Simulation summary

O2 Zr1 [P4_2/nmc], substitutional Pd on the Zr site (Pd_{Zr}), 1 of 16 replaced by PBEsol → ΔE_sub 10.39 eV
Ir3 V1 [Pm-3m], substitutional Cd on the vanadium site (Cd_{V}), 1 of 8 replaced by r²SCAN+SOC → ΔE_sub 2.62 eV
MgNi4Zn [F-43m], Ga substituting for Zn, 1 in 4 by optB86b-vdW (remark: doubtful: it includes the strain energy of another functional's geometry) → ΔE_sub -0.24 eV
Hf2 Ni2 Pd2 Sb4 Ti1 [P1], substitutional Co on the Ni site (Co_{Ni}) (site 1 of 2), 1 of 6 replaced by PET-OMat-S (machine-learned potential) → ΔE_sub 0.23 eV
Ca2PtPd3Si4 [C222], Ge substituting for Si (site 3 of 3), 1 in 12 by HSE06 → ΔE_sub 0.17 eV
delafossite PdCoO2 [R-3m], substitutional Ca on the Pd site (Ca_{Pd}), 1 of 7 replaced by PBEsol → ΔE_sub -2.60 eV
Cu6 O8 Zn1 [I4/mmm], substitutional Se on the O site (Se_{O}), 1 of 16 replaced by PBEsol → ΔE_sub 2.48 eV
6R-TaS2 [R3m], substitutional Te on the S site (Te_{S}) (site 1 of 4), 1 of 16 replaced by HSE06+D3(BJ) (remark: doubtful: the cells may differ in a second way, such as a distortion that only some of them made, so their differences needn't come from the stated change) → ΔE_sub 1.26 eV
davemaoite (CaSiO3) [Pm-3m], substitutional Ba on the Ca site (Ba_{Ca}), 1 of 8 replaced by PBEsol → ΔE_sub 1.79 eV
YPt4Ga2Al [R-3m], Zn substituting for Pt (4-fold site), 1 in 16 by PET-OMAD-S (machine-learned potential) → ΔE_sub 1.42 eV
Al2 Co2 Si1 [P-3m1], substitutional Pb on the Al site (Pb_{Al}), 1 of 12 replaced by HSE06 → ΔE_sub 1.99 eV
Pd2Si [Fm-3m], Ga substituting for Si, 1 in 8 by PET-OMat-S (machine-learned potential) → ΔE_sub 0.13 eV
Mg1 Rh1 Y2 [P4/mmm], substitutional Ca on the Mg site (Ca_{Mg}), 1 of 8 replaced by r²SCAN → ΔE_sub 0.79 eV
Cl6 K2 S1 [Fm-3m], substitutional O on the Cl site (O_{Cl}), 1 of 24 replaced by r²SCAN → ΔE_sub -0.26 eV
Ti2VCN2 [I4mm], B substituting for C, 1 in 5 by HSE06 (remark: doubtful: it includes the strain energy of another functional's geometry) → ΔE_sub 0.85 eV
Fe4RhNi3 [Pmma], Pd substituting for Rh, 1 in 4 by PET-OMat-S (machine-learned potential) → ΔE_sub 0.00 eV